Calculated properties

crystal	symmetry	case	functional	remark	result
hexagonal B1 Pt2	P63/mmc, hexagonal	shear strain of +3.38% between the [0001] and [11-20] directions	r2SCAN+SOC	-	calculated band gap 0.00 eV
cubic Cu4 Mg1 Sc1	F-43m, cubic	+2% uniaxial strain parallel to [111]	DFT (LDA)	-	density of states within about 0.2 eV of the Fermi level 0.526 states/eV per atom; energy relative to the unstrained cell 3.300 meV/atom; uniaxial stress, positive in tension 3.515 GPa
NaBa4CuC2O10	I-42m	at 3 GPa	DD-RSH-CAM	-	calculated band gap 5.18 eV
monoclinic As1 Au2 Ba4 P1	P2/m, monoclinic	-	HISS	-	calculated band gap 1.20 eV
monoclinic In3 La2 Sc1 Te6	Cm, monoclinic	-	DFT (PBEsol)	-	transverse speed of sound in a polycrystal 1.566 km/s; elastic Debye temperature 161.4 K
rhombohedral CdCN2 (cadmium carbodiimide)	R-3m, rhombohedral	(0001) in-plane biaxial strain of +1%	DFT (PBEsol)	-	lowest optical phonon at the zone centre (negative if imaginary) 183.9 cm⁻¹; mean electronic relative permittivity 4.604; long-wavelength refractive index (mean over directions) 2.146; birefringence (extraordinary less ordinary index) 0.730
orthorhombic NiSi2 (nickel disilicide)	Cmce, orthorhombic	-	hybrid DFT (HSE06)	-	density of states within about 0.4 eV of the Fermi level 0.231 states/eV per atom
R-niobia	-	-3% strain along [001], no Poisson relaxation	PET-OMat-S (machine-learned potential)	-	lowest optical phonon at the zone centre (negative if imaginary) 84.25 cm⁻¹
Ag2AlBO4	I-4	-	DFT (r2SCAN)	doubtful	hole mass (harmonic mean over directions) 2.975 m_e
tetragonal Ca1 Pt1 Si1	P4/nmm, tetragonal	-	DFT (r2SCAN)	-	resistivity times mean free path, ρλ (along c) 39.34 10⁻¹⁶ Ω m²
monoclinic Rh10 Sc1 Zr1	C2/m, monoclinic	-	HSEsol	-	density of states within about 0.4 eV of the Fermi level 0.747 states/eV per atom; energy of mixing from ZrRh5 and ScRh5 in the Cmmm structure 1.635 meV/atom
Hf3InB	Pm-3m	-	optPBE-vdW	-	Poisson's ratio (Hill average) 0.226; longitudinal speed of sound in a polycrystal 4.599 km/s; transverse speed of sound in a polycrystal 2.738 km/s; elastic Debye temperature 334.8 K